First-principles data

Q: What does r2SCAN give for H trapped at a vacancy of B in NbB2 (P6/mmm) (H next to 1 B) (remark: the real crystal is probably full of vacancies, unlike this ideal one)?
A: The closest H-B contact is 1.32 angstrom and the off-center displacement of H from the vacancy at the nearest ideal B site is 0.77 angstrom.